| crystal | symmetry | system | method | E_vac − E_F [eV] |
|---|---|---|---|---|
| KB2C4N | P-1 | (001) surface | r²SCAN+rVV10 | 2.30 |
| MgPt2Sn3 | I-42d | (102)-oriented surface | DFT (PBEsol) | 4.39 |
| Hf2N2Te | P-3m1 | (10-11)-oriented surface | r²SCAN+rVV10 | 4.43 |
| NbIrSi | F-43m | (110)-oriented surface | r2SCAN meta-GGA | 4.23 |
| OsSbP | P21/c | (100) surface | r2SCAN meta-GGA | 4.72 |
| Os2TaAl | Fm-3m | (331)-oriented surface | r²SCAN+rVV10 | 4.74 |
| NaCaPt6Cu2B2 | P6/mmm | (10-11)-oriented surface | r2SCAN meta-GGA | 4.51 |
| Sc3MgCu4 | Im-3m | (211) surface | r2SCAN meta-GGA | 3.25 |
| Mg6AgGa3 | P21/m | (010)-oriented surface | r2SCAN meta-GGA | 3.75 |
| Zr7O2N6 | P63/mmc | (0001)-oriented surface | r2SCAN meta-GGA | 4.49 |
| L10 PdAu | P4/mmm | (100) surface | r2SCAN meta-GGA | 5.05 |
| Ti4Re3Pd | P4/mmm | (001)-oriented surface | r2SCAN meta-GGA | 3.93 |
| Ac3SnS2 | Pmma | (011)-oriented surface | r2SCAN meta-GGA | 2.96 |
| La2Re2O | Fd-3m | (100)-oriented surface | r2SCAN meta-GGA | 3.41 |
| Ga2Al2C | R-3m | (01-15)-oriented surface | r2SCAN meta-GGA | 3.94 |
| K3Au2In5 | Ibam | (101)-oriented surface | r2SCAN meta-GGA | 2.91 |